First-principles data

HSE12s+SOC predicts that the (110) surface plane of PtGaGe (F-43m, #216) (4.2 Å thin film) (remark: doubtful: it includes the strain energy of another functional's geometry) has an E_surf of 1.06 J/m².
GGA-PBEsol gives the (0001) surface plane of ScHf2Zr4 (R-3m, #166) (17.9 Å thin film) an E_surf of 1.70 J/m².
LDA predicts that the (110) surface plane of Au5CuBi4 (I4, #79) (6.1 Å thin film) (remark: doubtful: it includes the strain energy of another functional's geometry) has an E_surf of 0.82 J/m².
GGA-PBEsol gives the (11-20) surface plane of VFe4AlSi2 (R-3m, #166) (7.8 Å thin film) (remark: doubtful) an E_surf of 2.84 J/m².
HSEsol predicts that the (10-11) surface of RaSb2O6 (P-31m) (11.0 Å film) (remark: doubtful: it includes the strain energy of another functional's geometry) has an E_surf of 0.85 J/m².
HSE06 predicts that the (110) surface plane of CuAl5 (Pmmm, #47) (6.7 Å thin film) (remark: doubtful: it includes the strain energy of another functional's geometry) has an E_surf of 0.83 J/m².
vdW-DF3-opt2 predicts that the (11-20) surface plane of Ta2NbWC2 (P3m1, #156) (9.3 Å thin film) (remark: doubtful: it includes the strain energy of another functional's geometry) has an E_surf of 3.72 J/m².
HSE06 predicts that the (10-10) surface plane of Nb2Cu3Al (P6_3/mmc, #194) (8.5 Å thin film) (remark: doubtful: it includes the strain energy of another functional's geometry) has an E_surf of 1.97 J/m².
r²SCAN+SOC predicts that the (0001) surface plane of ZrCu3 (P6_3/mmc, #194) (10.4 Å thin film) has an E_surf of 1.85 J/m².
PET-OMat-S (machine-learned potential) gives the (100) surface of ZrAu2Al2 (P4/nmm) (6.1 Å film) an E_surf of 1.24 J/m².
PET-MAD-S 1.6 (machine-learned potential) predicts that the (010) surface plane of Sc3AsTe (P2_1/m, #11) (7.9 Å thin film) has an E_surf of 1.23 J/m².
PET-OMat-S (machine-learned potential) predicts that the (110) surface plane of TiV2Mo (F-43m, #216) (6.5 Å thin film) has an E_surf of 2.07 J/m².